Simulation summary

[GGA-PBEsol] CuLa₄Pt₃ [Pmm2], neutral native copper interstitial (Cuᵢ), 32-atom cell: density of electronic states g(E) within roughly 0.4 eV on either side of the Fermi level = 0.749 states/eV per atom
[r2SCAN+rVV10] GeLa₂Ni₄Si₃ [P4̄m2], neutral silicon monovacancy (V(Si)) (5-fold site), 30-atom cell: density of electronic states g(E) within roughly 0.4 eV on either side of the Fermi level = 0.563 states/eV per atom